First-principles data

Crystal	System	Method	Result
gaseous AlH2(OH)⁺	doublet, cation of: dihydrido(hydroxo)aluminium	ωB97X-D3(BJ)	highest Hirshfeld spin population on one lone H on the central Al 0.69; Hirshfeld spin population on the hydroxo ligand 0.06
gaseous AlH3(AsH3)⁺	doublet, cation of: (arsine)trihydridoaluminium	ωB97X-D3(BJ)	highest Hirshfeld spin population on one lone H on the central Al 0.30; Hirshfeld spin population on the arsine ligand 0.03